Computed values

1. S2 Ta1 (No. 160): optB86b-vdW density 7.09 g/cm³, energy above competing phases 10 meV/atom, states at Fermi level 0.54 per eV per atom [expt.: S2 Ta1 (hexagonal): density 6.86 g/cm³ (298 K)]
2. B2 Nb2 Sc1 (No. 127): DFT-r2SCAN density 6.41 g/cm³, energy above competing phases 198 meV/atom, cohesive energy 6.34 eV/atom, states at Fermi level 0.76 per eV per atom
3. double perovskite Cs₂NaInF₆: DFT-r2SCAN density 4.90 g/cm³, energy above competing phases -42 meV/atom, cohesive energy 4.03 eV/atom [expt.: density 4.87 g/cm³ (K2NaCrF6 type, X-ray density)]
4. Bi1 Li2 Na1 O4 (No. 65): DFT-PBEsol density 5.74 g/cm³
5. Ag3 I1 Te1 (No. 25): r2SCAN+rVV10 density 6.58 g/cm³, energy above competing phases 108 meV/atom, cohesive energy 2.74 eV/atom
6. N2 Na1 Ni2 Sr1 (No. 115): DFT-r2SCAN density 4.64 g/cm³, energy above competing phases 56 meV/atom, cohesive energy 3.96 eV/atom, states at Fermi level 0.36 per eV per atom
7. Pd5SiBi (P4/mmm): DFT-r2SCAN density 11.14 g/cm³, energy above competing phases 3 meV/atom, cohesive energy 4.38 eV/atom, states at Fermi level 0.38 per eV per atom
8. Cd1 In37 Rh5 Zn1 (No. 75): DFT-r2SCAN density 7.76 g/cm³, energy above competing phases 22 meV/atom, cohesive energy 2.85 eV/atom, states at Fermi level 0.43 per eV per atom
9. As2 O3 Sr3 Te3 (No. 160): r2SCAN+rVV10 density 5.12 g/cm³, energy above competing phases -5 meV/atom, cohesive energy 4.39 eV/atom
10. Ga1 Ge2 Y4 (No. 122): DFT-r2SCAN density 5.43 g/cm³, energy above competing phases 70 meV/atom, cohesive energy 4.71 eV/atom, states at Fermi level 0.77 per eV per atom
11. Ag2 Mo1 Sc1 Zr2 (No. 123): DFT-r2SCAN density 7.60 g/cm³, cohesive energy 4.60 eV/atom, states at Fermi level 0.874 per eV per atom
12. Ge1 Pt1 S1 (No. 11): DFT-r2SCAN density 8.63 g/cm³, cohesive energy 4.64 eV/atom, states at Fermi level 0.051 per eV per atom
13. Cs2LiGaF6 (P4/nmm): DFT-r2SCAN density 4.79 g/cm³, cohesive energy 4.14 eV/atom
14. In1 Te3 Y1 (No. 156): optB86b-vdW density 5.49 g/cm³, energy above competing phases 25 meV/atom
15. I2 Na1 O4 Sb3 (No. 1): DFT-r2SCAN density 5.12 g/cm³, cohesive energy 3.48 eV/atom
16. Ba5 Cu10 K3 Te16 (No. 99): DFT-r2SCAN density 5.96 g/cm³, energy above competing phases 65 meV/atom, cohesive energy 3.39 eV/atom, states at Fermi level 0.23 per eV per atom
17. I2 Sn1 (No. 62): optB88-vdW density 5.09 g/cm³ [expt.: I2 Sn1 (C2/m): density 5.29 g/cm³]
18. B4 Ir3 Sc1 (No. 176): r2SCAN+rVV10 density 12.92 g/cm³, energy above competing phases -53 meV/atom, cohesive energy 7.15 eV/atom, states at Fermi level 0.11 per eV per atom
19. Rb2AuTl (I4/mmm): DFT-r2SCAN density 6.16 g/cm³, energy above competing phases 230 meV/atom, cohesive energy 1.77 eV/atom, states at Fermi level 0.61 per eV per atom
20. Mg2 O6 Te1 Zn1 (No. 73): DFT-r2SCAN density 5.12 g/cm³, cohesive energy 4.44 eV/atom
21. α-CsPbCl₃: r2SCAN+rVV10 density 4.16 g/cm³, energy above competing phases 27 meV/atom, cohesive energy 3.37 eV/atom [expt.: density 4.168 g/cm³ (cubic perovskite, 323 K, X-ray density)]
22. Cl1 Mg2 N1 (No. 166): DFT-PBE density 2.84 g/cm³, energy above competing phases 21 meV/atom, cohesive energy 3.58 eV/atom
23. K1 N1 O3 (No. 186): DFT-r2SCAN density 2.16 g/cm³, energy above competing phases -140 meV/atom, cohesive energy 3.89 eV/atom [expt.: K1 N1 O3 (Pnma): density 2.1 g/cm³ (specific gravity), cohesive energy 1804.1 kJ/mol, or 3.7396 eV per atom (298 K)]
24. Bi1 Rh1 Y1 (No. 216): DFT-PBE density 8.96 g/cm³, energy above competing phases -48 meV/atom, cohesive energy 4.90 eV/atom, states at Fermi level 1.03 per eV per atom